Calculated properties

compound; case; functional; remark; result
the aqueous oxidation of the Ge-Ge bond of GeH2(GeH3)-GeH3 (a cluster model of germanium) by peracetic acid with HF; 3 further explicit waters, etchant at 1 mol/L, its parts already together, one-step oxidation; ωB97M-V/SMD//B3LYP-D4; this method missed its lab check; Gibbs energy of the reactant complex relative to the separated reactants (25 °C) 22.7 kJ/mol
Si-Si bond rupture of SiH2-Si under attack by water (with help from NH3) in aqueous solution, on an edge of a ten-atom cage of silicon with H caps, as on a (100) face (cluster model); reactants plus 3 explicit H2O, etchant conc. 1 M, direct non-adduct route; ωB97M-V/SMD//B3LYP-D4; this method missed its lab check; "Gibbs energy of the reactant complex relative to the separated reactants (25 °C) 27.7 kJ/mol; Gibbs energy of the first transition state relative to the separated reactants (Si-O forms, Si-Si breaks and H transfer, 25 °C) 74.1 kJ/mol; Gibbs energy of the intermediate relative to the separated reactants (with the bond broken and a new group on the center, 25 °C) 55.7 kJ/mol; Gibbs energy of the second transition state relative to the separated reactants (H transfer, 25 °C) 70.0 kJ/mol; Gibbs energy of the product complex relative to the separated reactants (25 °C) -22.7 kJ/mol"
breaking by OH⁻, in water, of the Ge-Ge bond of a corner GeH-Ge on a ten-atom germanium cage capped with H (a (111)-face cluster model of germanium); reactants plus 3 explicit H2O, etchant conc. 1 M, direct non-adduct route; r2SCAN-D4/SMD//B3LYP-D4; this method missed its lab check; "Gibbs energy of the reactant complex relative to the separated reactants (25 °C) 25.0 kJ/mol; Gibbs energy of the intermediate relative to the separated reactants (with the bond broken and a new group on the center, 25 °C) 84.3 kJ/mol; Gibbs energy of the second transition state relative to the separated reactants (H transfer, 25 °C) 107.5 kJ/mol; Gibbs energy of the product complex relative to the separated reactants (25 °C) 48.1 kJ/mol"
H3PO4-assisted hydrolysis of the Si-O bond of Si(CH2NH2)(OH)2-OSiH3 in water (cluster model of a low-k film or silane monolayer); associative pathway, 3 additional explicit waters, etchant concentration 1 mol/L; r2SCAN-D4/SMD//B3LYP-D4; this method missed its lab check; "Gibbs energy of the reactant complex relative to the separated reactants (25 °C) -41.2 kJ/mol; Gibbs energy of the first transition state relative to the separated reactants (Si-O forms, 25 °C) -0.4 kJ/mol; Gibbs energy of the first intermediate relative to the separated reactants (adduct, 25 °C) -3.4 kJ/mol; Gibbs energy of the second transition state relative to the separated reactants (H transfer, 25 °C) 4.0 kJ/mol; Gibbs energy of the second intermediate relative to the separated reactants (adduct, 25 °C) 3.2 kJ/mol; Gibbs energy of the third transition state relative to the separated reactants (Si-O breaks and H transfer, 25 °C) 8.2 kJ/mol"
hydrolysis of Si(CH2CH2CF3)(CH3)2-OSiH3 at the Si-O bond by H2O with H3PO4 as helper, in water (cluster model of a silylated oxide or low-k film); reactants plus 3 explicit H2O, etchant conc. 1 M, direct non-adduct route; LC-ωPBE-D3(BJ)/SMD//B3LYP-D4; this method missed its lab check; "Gibbs energy of the reactant complex relative to the separated reactants (25 °C) 23.0 kJ/mol; Gibbs energy of the transition state relative to the separated reactants (Si-O forms, Si-O breaks and 2 H transfers, 25 °C) 104.2 kJ/mol; Gibbs energy of the product complex relative to the separated reactants (25 °C) 36.9 kJ/mol"
the aqueous oxidation of the Si-Si bond of SiF3-SiH2OH (a cluster model of silicon) by HO2⁻; 3 further explicit waters, etchant at 1 mol/L, multistep oxidation; ωB97M-V/C-PCM//B3LYP-D4; this method missed its lab check; "Gibbs energy of the reactant complex relative to the separated reactants (25 °C) -31.1 kJ/mol; Gibbs energy of the first transition state relative to the separated reactants (Si-O forms and 3 H transfers, 25 °C) -6.3 kJ/mol; Gibbs energy of the intermediate relative to the separated reactants (adduct, 25 °C) -71.1 kJ/mol; Gibbs energy of the second transition state relative to the separated reactants (Si-O forms, Si-Si breaks, O-O breaks and 3 H transfers, 25 °C) -35.9 kJ/mol; Gibbs energy of the product complex relative to the separated reactants (25 °C) -659.9 kJ/mol"
W-O bond breaking by H2O in the water-solvated WO2(OH)-OWO2OH cluster model of WO3; hydrolysis pathway, in pure water, 6 extra water molecules treated explicitly; ωB97M-V/C-PCM//B3LYP-D4; "this method missed its lab check; includes the metal's uptake of water; the metal may hold too few waters; forms with a further bridge, which can be much lower, were left out"; "Gibbs energy of the reactant complex relative to the separated reactants (25 °C) -117.1 kJ/mol; Gibbs energy of the transition state relative to the separated reactants (W-O breaks, 25 °C) -51.8 kJ/mol; Gibbs energy of the product complex relative to the separated reactants (25 °C) -78.9 kJ/mol"
F⁻-induced scission of the Zr–O bond of ZrF3-OSi(OH)3 (a model cluster for Zr silicate) in water; pathway with the entering group first bound to the metal, at 1 M etchant with 3 more explicit waters; r2SCAN-D4/SMD//B3LYP-D4; "this method missed its lab check; includes the metal's uptake of water; the metal may hold too few waters; forms with a further bridge, which can be much lower, were left out"; "Gibbs energy of the reactant complex relative to the separated reactants (25 °C) -90.6 kJ/mol; Gibbs energy of the first transition state relative to the separated reactants (Zr-F forms, 25 °C) -56.7 kJ/mol; Gibbs energy of the first intermediate relative to the separated reactants (with the bond whole and a new group other than water on the metal, 25 °C) -109.3 kJ/mol; Gibbs energy of the second transition state relative to the separated reactants (2 H transfers, 25 °C) -78.7 kJ/mol; Gibbs energy of the second intermediate relative to the separated reactants (with the bond whole and a new group other than water on the metal, 25 °C) -85.5 kJ/mol; Gibbs energy of the product complex relative to the separated reactants (25 °C) -91.2 kJ/mol"
aqueous-phase scission of the silicon–oxygen bond in SiF3-OSi(OH)3 (a molecular model for SiO2) by the OH⁻ ion; no added explicit waters, c(etchant) = 1 mol dm⁻³, via an associative pathway; PBE0-D3(BJ)/SMD//B3LYP-D4; "this method missed its lab check; with so few waters the separated reactants lie too high, so the etchant seems too reactive"; "Gibbs energy of the reactant complex relative to the separated reactants (25 °C) -66.2 kJ/mol; Gibbs energy of the first transition state relative to the separated reactants (Si-O forms and H transfer, 25 °C) -57.8 kJ/mol; Gibbs energy of the intermediate relative to the separated reactants (adduct, 25 °C) -132.2 kJ/mol; Gibbs energy of the second transition state relative to the separated reactants (Si-O breaks and H transfer, 25 °C) -47.7 kJ/mol; Gibbs energy of the product complex relative to the separated reactants (25 °C) -97.1 kJ/mol"
NH3-mediated Si–O bond hydrolysis in Si(OH)F2–OSi(OH)3 (SiO2 cluster model) in water; associative pathway, 3 additional explicit waters, etchant concentration 1 mol/L; ωB97M-V/C-PCM//B3LYP-D4; this method missed its lab check; "Gibbs energy of the reactant complex relative to the separated reactants (25 °C) -12.8 kJ/mol; Gibbs energy of the first transition state relative to the separated reactants (Si-O forms and H transfer, 25 °C) 16.7 kJ/mol; Gibbs energy of the intermediate relative to the separated reactants (adduct, 25 °C) -28.3 kJ/mol; Gibbs energy of the second transition state relative to the separated reactants (Si-O breaks, 25 °C) 26.4 kJ/mol; Gibbs energy of the product complex relative to the separated reactants (25 °C) 2.8 kJ/mol"
the aqueous cleavage of the Ge-Si bond of GeH(OH)2-SiH3 (a cluster model of SiGe) by OH⁻ with N(CH3)4⁺; 3 further explicit waters, etchant at 1 mol/L, its parts already together, associative path; ωB97M-V/C-PCM//B3LYP-D4; this method missed its lab check; "Gibbs energy of the reactant complex relative to the separated reactants (25 °C) 3.1 kJ/mol; Gibbs energy of the first transition state relative to the separated reactants (Ge-O forms and 2 H transfers, 25 °C) 20.6 kJ/mol; Gibbs energy of the first intermediate relative to the separated reactants (adduct, 25 °C) 0.5 kJ/mol; Gibbs energy of the second transition state relative to the separated reactants (Ge-Si breaks, 25 °C) 58.0 kJ/mol; Gibbs energy of the second intermediate relative to the separated reactants (with the bond broken and a new group on the center, 25 °C) 51.6 kJ/mol; Gibbs energy of the third transition state relative to the separated reactants (H transfer, 25 °C) 57.7 kJ/mol"
wet-etch step in which HF in water breaks the Si-O bond of the SiO2 cluster model Si(OH)2F-OSi(OH)3; etchant 1 mol dm⁻³, 1 additional explicit solvent water, associative mechanism; ωB97M-V/SMD//B3LYP-D4; this method missed its lab check; "Gibbs energy of the reactant complex relative to the separated reactants (25 °C) 20.6 kJ/mol; Gibbs energy of the first transition state relative to the separated reactants (Si-F forms and H transfer, 25 °C) 45.6 kJ/mol; Gibbs energy of the first intermediate relative to the separated reactants (adduct, 25 °C) 33.6 kJ/mol; Gibbs energy of the second intermediate relative to the separated reactants (adduct, 25 °C) 18.4 kJ/mol; Gibbs energy of the third transition state relative to the separated reactants (2 H transfers, 25 °C) 54.9 kJ/mol; Gibbs energy of the third intermediate relative to the separated reactants (adduct, 25 °C) 32.5 kJ/mol"
aqueous-phase Si-H cleavage reaction between HF and the Si(SiH3)3-H cluster representing silicon; no extra explicit H2O, [etchant] = 1 M, direct route, no adduct; DLPNO-CCSD(T)/CBS//B3LYP-D4 plus ωB97M-V/SMD solvation; this method missed its lab check; "Gibbs energy of the reactant complex relative to the separated reactants (25 °C) 17.2 kJ/mol; Gibbs energy of the transition state relative to the separated reactants (Si-F forms, Si-H breaks and H transfer, 25 °C) 190.5 kJ/mol; Gibbs energy of the product complex relative to the separated reactants (25 °C) -51.6 kJ/mol"
breaking of the P–O linkage by the HF2⁻ ion in water for phosphosilicate glass modeled as the PO(OH)2-OPO(OH)2 cluster; associative pathway, 3 additional explicit waters, etchant concentration 1 mol/L; ωB97M-V/C-PCM//B3LYP-D4; this method missed its lab check; "Gibbs energy of the reactant complex relative to the separated reactants (25 °C) -51.3 kJ/mol; Gibbs energy of the first intermediate relative to the separated reactants (adduct, 25 °C) 7.8 kJ/mol"
breaking of the Ga-N bond in a cluster model of GaN, GaF2(H2O)-NHGa(OH)2(H2O), by HF with H3O⁺ participation in the aqueous phase; 3 additional explicit water molecules, 1 M preassociated etchant, incoming ligand binds to the metal first; LC-ωPBE-D3(BJ)/SMD//B3LYP-D4; "this method missed its lab check; includes the metal's uptake of water; the metal may hold too few waters; forms with a further bridge, which can be much lower, were left out"; "Gibbs energy of the reactant complex relative to the separated reactants (25 °C) -32.2 kJ/mol; Gibbs energy of the first transition state relative to the separated reactants (Ga-F forms and H transfer, 25 °C) -24.5 kJ/mol; Gibbs energy of the intermediate relative to the separated reactants (with the bond whole and a new group other than water on the metal, 25 °C) -40.1 kJ/mol; Gibbs energy of the second transition state relative to the separated reactants (Ga-N breaks and H transfer, 25 °C) 26.2 kJ/mol; Gibbs energy of the product complex relative to the separated reactants (25 °C) -72.4 kJ/mol"
the aqueous cleavage of the Ge-N bond of GeF3-NHGe(OH)3 (a cluster model of the oxidised surface of a nitride of Ge) by acid hydrolysis with H3O⁺; 3 further explicit waters, etchant at 1 mol/L, associative path; PBE0-D3(BJ)/SMD//B3LYP-D4; "this method missed its lab check; probably too high, as the hydronium must stay beside the bond"; "Gibbs energy of the reactant complex relative to the separated reactants (25 °C) 25.5 kJ/mol; Gibbs energy of the first intermediate relative to the separated reactants (adduct, 25 °C) 21.8 kJ/mol; Gibbs energy of the second transition state relative to the separated reactants (H transfer, 25 °C) 18.6 kJ/mol; Gibbs energy of the second intermediate relative to the separated reactants (adduct, 25 °C) -3.4 kJ/mol; Gibbs energy of the third intermediate relative to the separated reactants (adduct, 25 °C) -10.4 kJ/mol; Gibbs energy of the fourth transition state relative to the separated reactants (Ge-O forms, 25 °C) 2.1 kJ/mol"
Si–H bond of Si(GeH3)3–H, a SiGe cluster model, cleaved by F⁻ with NH4⁺ in water; associative reaction path, 1 M etchant as a preformed complex, 3 added explicit waters; PBE0-D3(BJ)/SMD//B3LYP-D4; this method missed its lab check; "Gibbs energy of the reactant complex relative to the separated reactants (25 °C) 23.2 kJ/mol; Gibbs energy of the first transition state relative to the separated reactants (Si-F forms, 25 °C) 80.1 kJ/mol; Gibbs energy of the intermediate relative to the separated reactants (adduct, 25 °C) 60.3 kJ/mol; Gibbs energy of the second transition state relative to the separated reactants (Si-H breaks and H transfer, 25 °C) 101.6 kJ/mol; Gibbs energy of the product complex relative to the separated reactants (25 °C) 13.7 kJ/mol"
the aqueous oxidation of the Si-Si bond of SiH2(SiH3)-SiH3 (a cluster model of silicon) by HO2⁻; 2 further explicit waters, etchant at 1 mol/L, multistep oxidation; LC-ωPBE-D3(BJ)/SMD//B3LYP-D4; this method missed its lab check; "Gibbs energy of the reactant complex relative to the separated reactants (25 °C) 34.4 kJ/mol; Gibbs energy of the intermediate relative to the separated reactants (with the bond whole, 25 °C) 35.1 kJ/mol; Gibbs energy of the second transition state relative to the separated reactants (Si-O forms, Si-Si breaks, O-O breaks and H transfer, 25 °C) 86.5 kJ/mol; Gibbs energy of the product complex relative to the separated reactants (25 °C) -480.7 kJ/mol"
silicon nitride wet-etch step in which H2O cleaves the Si-N bond of the model cluster Si(OH)3-NHSiH3 in aqueous solution; associative pathway in pure water, 2 extra explicit H2O; DLPNO-CCSD(T)/CBS//B3LYP-D4 plus ωB97M-V/SMD solvation; this method missed its lab check; "Gibbs energy of the reactant complex relative to the separated reactants (25 °C) 18.0 kJ/mol; Gibbs energy of the first transition state relative to the separated reactants (Si-O forms and 2 H transfers, 25 °C) 103.8 kJ/mol; Gibbs energy of the intermediate relative to the separated reactants (adduct, 25 °C) 29.8 kJ/mol; Gibbs energy of the second transition state relative to the separated reactants (Si-N breaks, 25 °C) 34.4 kJ/mol; Gibbs energy of the product complex relative to the separated reactants (25 °C) -12.5 kJ/mol"
wet-etch step in which HF in water breaks the Si-O bond of the SiO2 cluster model Si(OH)F2-OSiH3; associative pathway, 2 additional explicit waters, etchant concentration 1 mol/L; r2SCAN-D4/SMD//B3LYP-D4; this method missed its lab check; "Gibbs energy of the reactant complex relative to the separated reactants (25 °C) 12.4 kJ/mol; Gibbs energy of the first transition state relative to the separated reactants (Si-F forms and H transfer, 25 °C) 27.3 kJ/mol; Gibbs energy of the first intermediate relative to the separated reactants (adduct, 25 °C) 8.7 kJ/mol; Gibbs energy of the second intermediate relative to the separated reactants (adduct, 25 °C) 21.0 kJ/mol; Gibbs energy of the third transition state relative to the separated reactants (Si-O breaks, 25 °C) 29.1 kJ/mol; Gibbs energy of the product complex relative to the separated reactants (25 °C) 21.4 kJ/mol"
the aqueous cleavage of the Si-O bond of Si(OH)3-OAl(OH)2(H2O) (a cluster model of a silicate of Al) by HF2⁻; 3 further explicit waters, etchant at 1 mol/L, associative path; r2SCAN-D4/SMD//B3LYP-D4; "this method missed its lab check; includes the metal's uptake of water; the metal may hold too few waters; forms with a further bridge, which can be much lower, were left out"; "Gibbs energy of the reactant complex relative to the separated reactants (25 °C) -40.9 kJ/mol; Gibbs energy of the first transition state relative to the separated reactants (Si-F forms, 25 °C) 7.6 kJ/mol; Gibbs energy of the first intermediate relative to the separated reactants (adduct, 25 °C) 5.7 kJ/mol"
the aqueous cleavage of the Si-N bond of Si(SiH3)3-NHSiH3 (a cluster model of silicon-rich nitride) by HF with H3O⁺; 3 further explicit waters, etchant at 1 mol/L, its parts already together, associative path; PBE0-D3(BJ)/SMD//B3LYP-D4; this method missed its lab check; "Gibbs energy of the reactant complex relative to the separated reactants (25 °C) 12.3 kJ/mol; Gibbs energy of the first transition state relative to the separated reactants (Si-F forms and 2 H transfers, 25 °C) 24.5 kJ/mol; Gibbs energy of the intermediate relative to the separated reactants (adduct, 25 °C) 6.1 kJ/mol; Gibbs energy of the product complex relative to the separated reactants (25 °C) -29.4 kJ/mol"
aqueous-phase scission of the silicon–nitrogen bond in SiF3-N(CH3)SiH3 (a molecular model for SiCN) by the OH⁻ ion; associative pathway, 3 additional explicit waters, etchant concentration 1 mol/L; DLPNO-CCSD(T)/CBS//B3LYP-D4 plus ωB97M-V/SMD solvation; this method missed its lab check; "Gibbs energy of the reactant complex relative to the separated reactants (25 °C) 37.8 kJ/mol; Gibbs energy of the first transition state relative to the separated reactants (Si-O forms and H transfer, 25 °C) 43.5 kJ/mol; Gibbs energy of the first intermediate relative to the separated reactants (adduct, 25 °C) -60.7 kJ/mol; Gibbs energy of the second transition state relative to the separated reactants (H transfer, 25 °C) -12.0 kJ/mol; Gibbs energy of the second intermediate relative to the separated reactants (adduct, 25 °C) -18.5 kJ/mol; Gibbs energy of the third intermediate relative to the separated reactants (adduct, 25 °C) -36.1 kJ/mol"
aqueous cleavage of the Si-H bond of SiH2(NH2)-H (a cluster model of hydrogen-rich nitride or polysilazane) by F⁻; associative pathway, 3 additional explicit waters, etchant concentration 1 mol/L; r2SCAN-D4/SMD//B3LYP-D4; this method missed its lab check; "Gibbs energy of the reactant complex relative to the separated reactants (25 °C) 25.9 kJ/mol; Gibbs energy of the first transition state relative to the separated reactants (Si-F forms, 25 °C) 41.1 kJ/mol; Gibbs energy of the first intermediate relative to the separated reactants (adduct, 25 °C) 32.2 kJ/mol; Gibbs energy of the second transition state relative to the separated reactants (H transfer, 25 °C) 37.1 kJ/mol; Gibbs energy of the second intermediate relative to the separated reactants (adduct, 25 °C) 23.7 kJ/mol; Gibbs energy of the third transition state relative to the separated reactants (Si-O forms, 25 °C) 55.2 kJ/mol"
the aqueous cleavage of the Zr-O bond of Zr(OH)3-OZr(OH)3 (a cluster model of ZrO2) by HF2⁻; 3 further explicit waters, etchant at 1 mol/L, a path on which the metal first binds the new group; ωB97M-V/SMD//B3LYP-D4; "this method missed its lab check; includes the metal's uptake of water; the metal may hold too few waters; forms with a further bridge, which can be much lower, were left out"; "Gibbs energy of the reactant complex relative to the separated reactants (25 °C) -58.3 kJ/mol; Gibbs energy of the first transition state relative to the separated reactants (Zr-F forms, 25 °C) -43.3 kJ/mol; Gibbs energy of the first intermediate relative to the separated reactants (with the bond whole and a new group other than water on the metal, 25 °C) -118.1 kJ/mol; Gibbs energy of the second transition state relative to the separated reactants (Zr-F forms, 25 °C) -84.6 kJ/mol; Gibbs energy of the second intermediate relative to the separated reactants (with the bond whole and a new group other than water on the metal, 25 °C) -155.7 kJ/mol; Gibbs energy of the third transition state relative to the separated reactants (Zr-O forms and Zr-O breaks, 25 °C) -106.3 kJ/mol"
aqueous cleavage of the In-O bond of In(OH)2(H2O)-OZn(OH)(H2O)2 (a cluster model of an oxide of In, Ga, Zn or Sn, such as IGZO or ITO) by H2O2 (keeping its O-O bond); pathway with the entering group first bound to the metal, at 1 M etchant with 3 more explicit waters; ωB97M-V/SMD//B3LYP-D4; "this method missed its lab check; includes the metal's uptake of water; the metal may hold too few waters; forms with a further bridge, which can be much lower, were left out"; "Gibbs energy of the reactant complex relative to the separated reactants (25 °C) -12.8 kJ/mol; Gibbs energy of the first transition state relative to the separated reactants (In-O forms, 25 °C) -0.7 kJ/mol; Gibbs energy of the first intermediate relative to the separated reactants (with the bond whole and a new group other than water on the metal, 25 °C) -9.7 kJ/mol; Gibbs energy of the second intermediate relative to the separated reactants (with the bond whole and a new group other than water on the metal, 25 °C) -12.8 kJ/mol; Gibbs energy of the third transition state relative to the separated reactants (In-O breaks, 25 °C) 18.1 kJ/mol; Gibbs energy of the product complex relative to the separated reactants (25 °C) -0.1 kJ/mol"
aqueous oxidation of the Si-Ge bond of Si(OH)-Ge at a corner of a ten-atom cage cut from silicon and capped with H, as on a (111) face, with Si elsewhere (a cluster model of SiGe) by peracetic acid; 3 additional explicit water molecules, 1 M etchant, stepwise oxidation; ωB97M-V/C-PCM//B3LYP-D4; this method missed its lab check; "Gibbs energy of the reactant complex relative to the separated reactants (25 °C) 25.4 kJ/mol; Gibbs energy of the first transition state relative to the separated reactants (Si-O forms and H transfer, 25 °C) 80.4 kJ/mol; Gibbs energy of the intermediate relative to the separated reactants (adduct, 25 °C) 74.2 kJ/mol; Gibbs energy of the second transition state relative to the separated reactants (Ge-O forms, Si-Ge breaks and O-O breaks, 25 °C) 94.6 kJ/mol; Gibbs energy of the product complex relative to the separated reactants (25 °C) -408.8 kJ/mol"
aqueous cleavage of the In-N bond of InCl2(H2O)-NHIn(OH)2(H2O) (a cluster model of InN) by H2O2 (keeping its O-O bond); pathway with the entering group first bound to the metal, at 1 M etchant with 3 more explicit waters; ωB97M-V/SMD//B3LYP-D4; "this method missed its lab check; includes the metal's uptake of water; the metal may hold too few waters; forms with a further bridge, which can be much lower, were left out"; "Gibbs energy of the reactant complex relative to the separated reactants (25 °C) -26.6 kJ/mol; Gibbs energy of the first transition state relative to the separated reactants (In-O forms and H transfer, 25 °C) -8.8 kJ/mol; Gibbs energy of the intermediate relative to the separated reactants (with the bond whole and a new group other than water on the metal, 25 °C) -28.3 kJ/mol; Gibbs energy of the second transition state relative to the separated reactants (In-N breaks and 2 H transfers, 25 °C) 33.0 kJ/mol; Gibbs energy of the product complex relative to the separated reactants (25 °C) -46.7 kJ/mol"
the aqueous cleavage of the Ge-O bond of Ge(GeH3)3-OGeH3 (a cluster model of germanium's native oxide) by HCl; 3 further explicit waters, etchant at 1 mol/L, its parts already together, associative path; PBE0-D3(BJ)/SMD//B3LYP-D4; this method missed its lab check; "Gibbs energy of the reactant complex relative to the separated reactants (25 °C) 1.9 kJ/mol; Gibbs energy of the intermediate relative to the separated reactants (adduct, 25 °C) -1.6 kJ/mol; Gibbs energy of the product complex relative to the separated reactants (25 °C) -7.7 kJ/mol"
the aqueous cleavage of the Si-O bond of Si(OH)3-OGe(OH)3 (a cluster model of SiGe's oxide) by water (helped by NH3); 3 further explicit waters, etchant at 1 mol/L, associative path; r2SCAN-D4/SMD//B3LYP-D4; this method missed its lab check; "Gibbs energy of the reactant complex relative to the separated reactants (25 °C) -14.5 kJ/mol; Gibbs energy of the first transition state relative to the separated reactants (Si-O forms and H transfer, 25 °C) 36.9 kJ/mol; Gibbs energy of the intermediate relative to the separated reactants (adduct, 25 °C) 21.2 kJ/mol; Gibbs energy of the second transition state relative to the separated reactants (Si-O breaks, 25 °C) 43.1 kJ/mol; Gibbs energy of the product complex relative to the separated reactants (25 °C) -0.6 kJ/mol"
Si-O scission by OH⁻(aq) in Si(OH)3-OSi(CH3)3 (silylated oxide/low-k cluster model); associative pathway, 3 additional explicit waters, etchant concentration 1 mol/L; LC-ωPBE-D3(BJ)/SMD//B3LYP-D4; this method missed its lab check; "Gibbs energy of the reactant complex relative to the separated reactants (25 °C) -3.9 kJ/mol; Gibbs energy of the first transition state relative to the separated reactants (Si-O forms, 25 °C) 51.3 kJ/mol; Gibbs energy of the intermediate relative to the separated reactants (adduct, 25 °C) 31.1 kJ/mol; Gibbs energy of the second transition state relative to the separated reactants (Si-O breaks, 25 °C) 48.4 kJ/mol; Gibbs energy of the product complex relative to the separated reactants (25 °C) 12.6 kJ/mol"
breaking of the Si-N bond in a cluster model of SiCN, Si(CH3)3-NHSiH3, by H3PO4 with H3O⁺ participation in the aqueous phase; 1 M pre-complexed etchant, +3 explicit H2O, direct reaction, no adduct formed; LC-ωPBE-D3(BJ)/SMD//B3LYP-D4; this method missed its lab check; "Gibbs energy of the reactant complex relative to the separated reactants (25 °C) -12.1 kJ/mol; Gibbs energy of the transition state relative to the separated reactants (Si-O forms, Si-N breaks and H transfer, 25 °C) 20.2 kJ/mol; Gibbs energy of the product complex relative to the separated reactants (25 °C) -64.1 kJ/mol"